| Formula | Space group | Case | Functional | Remark | Result |
|---|---|---|---|---|---|
| gas-phase reaction AlCl2(NMe2) → AlCl2 + NMe2 | - | - | PBE0-D3(BJ) | - | interatomic distance from aluminum to the nitrogen atom of the leaving ligand in the reactant 1.751 Å; total Mayer-Wiberg bond order to the leaving ligand 0.91; compliance-based force constant of the bond that breaks 422 N/m; atoms-in-molecules (AIM) charge on the leaving ligand in the reactant -0.77 e; bond snapping energy (electronic, unrelaxed fragments) 382 kJ mol⁻¹ |
| H-terminated GaN(0001) | - | reaction NH2(g) + H* → NH3(g) (abstraction by a radical) at a surface Ga atom, H on three top atoms in four, 1.05 nm² cell | RPBE//r²SCAN+rVV10 | not checked against measurements | adsorption energy before reaction, E(adsorbed) − E(separated) -1.17 eV; ΔE_rxn from the separated reactants to the separated products -1.44 eV; reaction energy from separated reactants to adsorbed products, before desorption -2.63 eV; energy cost of desorbing the gaseous product from the surface 1.19 eV |
| Co | Fm-3m, #225 | free-standing (111) slab, 1.2 nm thick,, 6 atomic layers, 300 K, current along [1-21] | RPBE on rescaled PBEsol geometries | not checked against measurements | Sharvin conductance per unit width 17.0 G₀/nm; G_ballistic/A 1.07 ×10¹⁵ S/m²; ballistic conductance per unit area normalised by its bulk value 0.673; conductivity relative to bulk at the same constant relaxation time 0.826; relative contribution of the majority spin channel to the total ballistic conductance 45 % |
| pseudomorphically strained Ir thin film on an adsorbate-free ZrN(100) substrate | - | - | r²SCAN+rVV10 | this method missed its lab check on wetting; a stack has a lower form in a 2×2 cell | layer 2 addition energy per atom, relative to the equilibrium bulk metal 0.67 eV; layer 3 addition energy per atom, relative to the equilibrium bulk metal -0.16 eV |
| planar-constrained hexagonal h-GaN with 8.33% of the cations replaced by B | - | stress-free, one quasi-random Ga44B4N48 cell | r²SCAN+rVV10 | not checked against measurements | relative energy (wurtzite phase = 0) 437.3 meV per formula unit |
| amorphous indium gallium zinc oxide with an atomic ratio of In:Ga:Zn = 5:1:3 | - | O atom (bonded to 1 In, 1 Ga and 2 Zn at 1.86 to 2.35 Å) (the higher in coupling of 2 such), defect-free, quenched sample 1 | r2SCAN | such values missed their lab check; a learned potential made the glass | nuclear quadrupole coupling constant C_Q of ¹⁷O 1.93 MHz; asymmetry ηQ of the quadrupole coupling tensor 0.85 |
| AlN(10-10) surface with each top-layer Al capped by one NH2 and each top-layer N by one H | - | band of the less bonded N-H stretch of hydrogen-bonded NH2 bonded to Al (one mode per cell) at the reacting site after the step N-H* + SiMe3(NMe2) → N-SiMe3* + HNMe2, 0.9 nm² cell | r²SCAN+rVV10 | not checked against measurements; the product may have lower forms | surface-normal component of the infrared intensity per cell 6.4 km/mol |
| Ni(111) with an adlayer of P atoms | - | 0.85 nm² cell | r²SCAN+rVV10//rev-vdW-DF2 | not checked against measurements | mean reaction energy per adsorbate for forming the adlayer from PH3(g) and H2(g), at 1.2 nm⁻² -1.59 eV; mean reaction energy per adsorbate for forming the adlayer from PH3(g) and H2(g), at 4.7 nm⁻² -1.59 eV; mean reaction energy per adsorbate for forming the adlayer from PH3(g) and H2(g), at 7.1 nm⁻² -1.49 eV; mean reaction energy per adsorbate for forming the adlayer from PH3(g) and H2(g), at 9.4 nm⁻² -1.36 eV; mean reaction energy per adsorbate for forming the adlayer from PH3(g) and H2(g), at 11.8 nm⁻² -1.24 eV; mean reaction energy per adsorbate for forming the adlayer from PH3(g) and H2(g), at 14.2 nm⁻² -1.08 eV |
| α-cristobalite SiO2(101) surface with 4.9 single silanol groups per nm² | - | C atom (bonded to 3 H and C; one of 3 alike) of intact adsorbed AlEt3, coverage 0.61 per nm² | r²SCAN ΔSCF on r²SCAN+rVV10 geometries | not checked against measurements | C 1s core-level shift (CLS) referenced to the C atom with 3 H and one C as neighbors in an isolated triethylaluminum (TEA) molecule -0.91 eV; initial-state part of the C 1s shift (relative to C bonded to 3 H and C in gaseous AlEt3) -0.14 eV; final-state (screening) part of the C 1s shift (relative to C bonded to 3 H and C in gaseous AlEt3) -0.77 eV |
| Al(C2H5)2Cl on Al/Ir-terminated IrAl(110) | - | - | rev-vdW-DF2 | - | intramolecular Al–Cl bond length of the adsorbed species 2.30 Å |
| the gas-phase ion-pair formation e⁻ + Al(CH2SiMe3)Cl2 → AlCl2⁻ + CH2SiMe3⁺ (rearranged) + e⁻ | - | - | PBE0-D3(BJ)//ωB97X-D3(BJ) | not checked against measurements | thermochemical threshold at 0 K 7.70 eV |
| the gas-phase reaction Ni(guan)2 → Ni(guan) + guan | - | guan: N,N'-diisopropyl-2-dimethylamidoguanidinato | ωB97M(2)//PBE0-D3(BJ) | not checked against measurements; a ground state's spin is unsure | bond dissociation energy at 298 K (as an enthalpy) 386.6 kJ mol⁻¹ |
| amorphous Si3N4 with 4.3 NH2 and 4.3 NH per 100 Å² of surface | - | methylsilane adsorbed, 1.16 nm² cell, gas at 10 Pa | transition-state theory on HSE06-D3(BJ)//r²SCAN+rVV10 | not checked against measurements; one patch of a glass that a learned potential made; the slab has a lower form | log10 of the equilibrium fractional coverage by the intact molecule at 250 °C, ignoring reactions -7.3 |
| vapor-phase Al(SiH3)3 splitting into neutral Al(SiH3)2 and SiH3 fragments | - | - | B2GP-PLYP-D3(BJ)//ωB97X-D3(BJ) | not checked against measurements | BDE at 0 K 2.81 eV |
| V_O + 1H defect complex in low-density a-InGaZnO4, ρ = 5.24 g cm⁻³ | - | - | DD-PBE0 | a learned potential made the glass; not checked against measurements | standard deviation over sites of the reaction energy per H for filling the vacancy from H2 gas, charge state 0 empty and +1 filled, Fermi level at the CBM 0.41 eV; standard deviation over sites of the reaction energy per H for filling the vacancy from H2 gas, charge state +2 empty and +1 filled, Fermi level at the CBM 0.49 eV |
| non-crystalline In-Zn oxide of metal composition In:Zn = 1:5 | - | O atom (bonded to 1 In and 3 Zn; 3.40 Å from the defect) at an O vacancy (charge +2; the missing O was bonded to 2 In and 2 Zn; nearest metals In at 1.8 Å, Zn at 2.2 Å, Zn at 2.5 Å, In at 2.9 Å and Zn at 3.2 Å) | r2SCAN | such values missed their lab check; a learned potential made the glass | nuclear quadrupole coupling constant C_Q of ¹⁷O -0.95 MHz; asymmetry ηQ of the quadrupole coupling tensor 0.84 |